Calculated properties

Si(100)-(2×1), with one H on each dimer atom, etch step (*Si)2(*SiH)SiH + F2(g) → (*Si)(*SiH)SiHF + *SiF (F2 breaking the Si-Si back bond; doped with As; As in place of a subsurface Si, two bonds from the site), 1.18 nm² cell
functional: r2SCAN+rVV10
remark: not checked against measurements; a state is metallic, and so sensitive to the k-mesh
reaction energy (from the separated reactants to the product, at the best site found): -6.92 eV

the reaction (CH3)2NNH2* → CH3N(CH2)NH2* + H* on Ni(111)
functional: rev-vdW-DF2
remark: not checked against measurements
reaction energy (each species adsorbed separately): -0.10 eV

HfO<sub>2</sub>(-111) (monoclinic, chlorinated surface, 9.2 Cl/nm²), ligand transfer Cl* + CF3COOH → CF3COO* + HCl, which hands CF3COO to a top Hf atom (originally bonded to 4 O and 3 Cl), 1.31 nm² slab cell
functional: rev-vdW-DF2//r2SCAN+rVV10
remark: not checked against measurements; a far lower form of the product probably exists; includes the strain of a crowded layer; the product has a lower form
reaction energy (from the separated reactants to the separated products): 0.18 eV
desorption energy of the gaseous product: 0.26 eV

CO* dissociation to C* and O* on NiAl(100) terminated by Al
functional: RPBE//rev-vdW-DF2
remark: not checked against measurements
reaction energy (each species adsorbed separately): -1.76 eV

reaction PtF<sub>6</sub>* + H* → PtF<sub>5</sub>* + HF* on the Pt(111) surface
functional: RPBE//rev-vdW-DF2
remark: this method puts whole depositions too far uphill
reaction energy (each species adsorbed separately): -0.73 eV

loss of one H atom from adsorbed CH<sub>2</sub>CNH to the Al/Ru-terminated RuAl(110) surface, leaving CH<sub>2</sub>CN* and H*
functional: r2SCAN+rVV10//rev-vdW-DF2
remark: not checked against measurements; the slab's lower magnetic state isn't used
reaction energy (each species adsorbed separately): -0.20 eV

SiHCl<sub>3</sub>* → SiHCl<sub>2</sub>* + Cl* on CsCl-type RuSi(110), Ru/Si termination, 2.1 C(CH2)3 per nm² precoverage, 0.97 nm² cell, tmm: trimethylenemethane
functional: rev-vdW-DF2
remark: not checked against measurements; it may split as it lands
reaction energy (each species adsorbed separately): -1.23 eV

chlorinated α-Al<sub>2</sub>O<sub>3</sub>(0001) with surface densities of 5.1 nm⁻² terminal Cl and 5.1 nm⁻² bridging OH, reaction O-H* + Hf(NEtMe)4 → O-Hf(NEtMe)3* + HNEtMe (first ligand exchange), in-plane supercell area 1.37 nm²
functional: HSE06-D3(BJ)//r2SCAN+rVV10
remark: not checked against measurements; other bonds change too
reaction energy (from the separated reactants to the separated products): 0.14 eV
reaction energy (from the separated reactants to the adsorbed products, before desorption): -0.42 eV
desorption energy of the gaseous product: 0.56 eV

Co(N,N'-dimethylacetamidinato)* → Co* + N,N'-dimethylacetamidinate* on the CoSi<sub>2</sub> (110) surface with an Co/Si termination, Me-amd: N,N'-dimethylacetamidinate
functional: optB88-vdW//rev-vdW-DF2
remark: this method puts whole depositions too far uphill
reaction energy (each species adsorbed separately): -0.50 eV

the reaction TiBr* + H* → Ti* + HBr* on Si/Ti-terminated C54-TiSi2(131) (axes a < b < c)
functional: r2SCAN+rVV10//rev-vdW-DF2
remark: this method puts whole depositions too far uphill
reaction energy (each species adsorbed separately): 2.39 eV

SiCl<sub>2</sub>F<sub>2</sub>* → SiClF<sub>2</sub>* + Cl* on Si-terminated ZrSi<sub>2</sub>(021) (c < a < b)
functional: rev-vdW-DF2
remark: not checked against measurements
reaction energy (each species adsorbed separately): -1.53 eV

the reaction CHCC* → CH* + C2* on Al/Cu-terminated η2-CuAl(001) (axes b < c < a)
functional: rev-vdW-DF2
remark: not checked against measurements
reaction energy (each species adsorbed separately): 0.53 eV

HCOOH* decomposition to HCOO* + H* over Ir(111) in the presence of coadsorbed ethylcyclopentadienyl (EtCp) at 1.2 nm⁻², slab cell with a surface area of 1.61 nm²
functional: optB88-vdW//rev-vdW-DF2
remark: not checked against measurements
reaction energy (each species adsorbed separately): -0.60 eV

LaF<sub>3</sub> (0001) surface, ligand transfer F* + B(NMe2)3 → NMe2* + BF(NMe2)2, which hands NMe2 to a top La atom (originally bonded to 9 F), 1.33 nm² slab cell
functional: RPBE//r2SCAN+rVV10
remark: not checked against measurements; other bonds change too
reaction energy (from the separated reactants to the separated products): 1.53 eV
reaction energy (from the separated reactants to the adsorbed products, before desorption): 2.40 eV
desorption energy of the gaseous product: -0.87 eV

ALD surface step TiF* + H* → Ti* + HF* on the Si/Ti-terminated Ti<sub>5</sub>Si<sub>3</sub>(0001) slab
functional: optB88-vdW//rev-vdW-DF2
remark: this method puts whole depositions too far uphill; the program warned about an electronic state
reaction energy (each species adsorbed separately): 3.15 eV

surface reaction SiH<sub>2</sub>I<sub>2</sub>* → SiHI<sub>2</sub>* + H* over CoSi(100) (Co/Si termination) at a Me-amd coverage of 3.2 per nm², 1.56 nm² cell, Me-amd: N,N'-dimethylacetamidinate
functional: rev-vdW-DF2
remark: not checked against measurements; it may split as it lands; the layer rearranges into a lower form than its reference; the layer has a lower arrangement that the search missed
reaction energy (each species adsorbed separately): -0.90 eV